DFT-LDA predicts that a neutral Rh-on-Ge antisite defect in GePtRh (space group F-43m, no. 216) (24-atom supercell) has a density of states within about 0.4 eV of the Fermi level of 0.579 states/eV per atom.

r2SCAN+SOC gives Ag substituting for Pd in TiPdZn2 (space group F-43m) (1 in 8) a substitution energy of 1.39 eV.

DFT (PBEsol) predicts that a neutral Ni vacancy defect in Ni2TeY5 (space group Fmmm, no. 69) (32-atom supercell) (remark: doubtful: it relaxed to a cell whose proportions differ from the given one's by over 8%) has a density of states within about 0.4 eV of the Fermi level of 1.050 states/eV per atom.

EAM (force field) gives Ta5W4 (space group I4/mmm) a lowest optical phonon at the zone centre (negative if imaginary) of 75.41 cm⁻¹.

r2SCAN+rVV10 gives the Co2Ir2Ru(0001) surface (space group R-3m, no. 166) (10.5 Å thin film) a work function of 5.60 eV.

r2SCAN meta-GGA predicts that the (110) surface of HfTaW2Si2 (space group Fmm2) (4.4 Å film) has a mean distance to the nearest neighbour of 2.538 Å, a distance between the film's outermost nuclei of 2.600 Å and a shortest distance between two atoms of 2.511 Å.

DFT-LDA predicts that the AgOSeY(11-20) surface (space group R-3m, no. 166) (7.9 Å thin film) has an ionization energy of 5.26 eV.

r2SCAN meta-GGA predicts that AlTi2W (space group Fm-3m, no. 225) has a lattice constant a of 6.337 Å, a density of 8.001 g/cm³, a mean distance to the nearest neighbour of 2.744 Å and a shortest distance between two atoms of 2.744 Å.

HSE06 hybrid DFT predicts that a neutral Sn-on-Ga antisite defect in GaMg3Sn4 (space group Pmmm, no. 47) (32-site supercell, all Δμ = 0 relative to the elemental phases) (remark: doubtful: it includes the strain energy of another functional's geometry) has a formation energy of 0.29 eV.

r2SCAN meta-GGA gives a neutral Sb-on-P antisite in In3PSb2 (space group P-3m1) (24-atom cell, from the pure elements) a formation energy of 0.30 eV.

HSE06 hybrid DFT predicts that the (110) surface of PdNi3B2 (space group Fmm2) (3.7 Å film) has a work function of 4.72 eV.

TM predicts that the As2RhSc6(10-10) surface (space group P-62m, no. 189) (6.3 Å thin film) has a density of states within about 0.2 eV of the Fermi level of 1.047 states/eV per atom.

PET-OMAD-S (machine-learned potential) predicts that a neutral Rh vacancy defect in CRhTi2 (space group R-3m, no. 166) (28-site supercell, all Δμ = 0 relative to the elemental phases) has a formation energy of 2.33 eV.

HSE06 hybrid DFT predicts that Cu substituting for Ni (6-fold site) in B2CaNi7Sr2 (space group C2/m, no. 12) (1 out of 21) has a density of states within about 0.4 eV of the Fermi level of 0.246 states/eV per atom.

HSE06 hybrid DFT gives the CoZr4(110) surface (space group Ibam, no. 72) (10.9 Å thin film) a work function of 3.09 eV.

HSE06 hybrid DFT gives LaMg4Zn8 (space group C2/m, no. 12) a density of states within about 0.4 eV of the Fermi level of 0.237 states/eV per atom.

optB88-vdW predicts that a neutral Se-on-Te antisite defect in CdSeTe2Zn2 (space group C222, no. 21) (24-site supercell, all Δμ = 0 relative to the elemental phases) (remark: doubtful: it includes the strain energy of another functional's geometry) has a formation energy of -0.58 eV.

LDA+U gives CsRbVF2Br4 (space group I-4m2) a magnetic moment of 0.11 μB per atom.

AM05 predicts that Cl substituting for O (next to 2 Al and 1 As) in AlAsO4 (space group Cmmm, no. 65) (1 out of 32) (remark: doubtful: it includes the strain energy of another functional's geometry) has a substitution energy of 4.86 eV.

MACE-MPA-0 (machine-learned potential) gives the (001) surface of V3Ni2 (space group I4/mmm) (9.5 Å film) a surface energy of 2.96 J/m².

r2SCAN meta-GGA gives Sc2PdSi2 (space group P4/mbm) a volume of 16.9 Å³ per atom.

TM predicts that L12 HfIr3 has a density of states within about 0.4 eV of the Fermi level of 0.721 states/eV per atom.

r2SCAN meta-GGA predicts that the MoRuVW(110) surface (space group F-43m, no. 216) (4.3 Å thin film) has a density of states within about 0.2 eV of the Fermi level of 0.889 states/eV per atom.

sX-LDA gives the Mg2PdSn2(101) surface (space group I41/amd, no. 141) (9.1 Å thin film) a calculated band gap of 0.00 eV.

DFT (PBEsol) predicts that the Al2GaN3(100) surface (space group C2/m, no. 12) (12.3 Å thin film) has an electron affinity of 2.95 eV.

HSE06 hybrid DFT predicts that a neutral P-on-Ru antisite defect in EuP2Ru2 (space group I4/mmm, no. 139) (25-site supercell, all Δμ = 0 relative to the elemental phases) (remark: doubtful: it includes the strain energy of another functional's geometry) has a formation energy of 3.68 eV.

SCAN+rVV10 gives AlLi2Se4Tl (space group C2, no. 5) a calculated band gap of 1.89 eV.

BLYP predicts that a neutral Pt vacancy (site 1 of 3) in Y2RhPt5 (space group Pbam) (32-atom cell) has a density of states within about 0.4 eV of the Fermi level of 0.780 states/eV per atom.

r2SCAN meta-GGA gives a neutral Al-on-Zn antisite defect in Al2WZn (space group I-4m2, no. 119) (36-atom supercell) a density of states within about 0.4 eV of the Fermi level of 0.135 states/eV per atom.

DFT-LDA gives the (110) surface of quaternary Heusler MnRhCoSn (space group F-43m) (8.6 Å film) (remark: doubtful: it includes the strain energy of another functional's geometry) a surface energy of 2.05 J/m².

DFT (PBEsol) predicts that Pb substituting for Ge in Cu2Sb-type MnAlGe (space group P4/nmm) (1 in 8) has a density of states within about 0.4 eV of the Fermi level of 0.533 states/eV per atom, a spin polarisation near the Fermi level of -36.48 %, a net spin moment of the cell of 13.91 μB and a largest spin moment on one atom of 1.928 μB.

HSE06 hybrid DFT gives the (110) surface of Gd2OS2 (space group P21/c) (10.6 Å film) an electron affinity of 2.36 eV.